{"formula": "Rb3GdV2O8", "sg": "P-3m1", "xc": "r²SCAN", "nearest neighbours (V–O) [Å]": 1.65, "nearest neighbours (Gd–O) [Å]": 2.29, "nearest neighbours (Rb–O) [Å]": 2.72}